DFT results

## rock-salt ZnO with 4 Be for Zn in 16 formula units, one quasi-random cell, stress-free
PBEsol results
remark: not checked against measurements; the rock-salt cell is probably only metastable; the rock-salt cell is far from its ideal form; functionals give different forms of the rock-salt cell
energy relative to 0.75 wurtzite ZnO + 0.25 wurtzite BeO: 401.0 meV per formula unit